Calculated properties

Crystal  Symmetry  Method  Remark  Result
Na2PbTcF8  P2/m  DFT (r2SCAN)  -  Tc-projected spin moment magnitude from a calculation with spin-orbit coupling 1.72 μ_B
Nd3Si2S8I  C2/c  r²SCAN shifted to the HSE06 gap  4f levels left out  direct optical absorption onset E_onset at 1 μm⁻¹ 3.75 eV; calculated offset of the absorption onset above the band gap 0.24 eV; direct optical absorption onset E_onset at 10 μm⁻¹ 4.07 eV; absorption coefficient at 589 nm from direct transitions 0.00 per μm; ideal solar cell efficiency for a 0.5 μm thick absorber with direct absorption only 0.5 %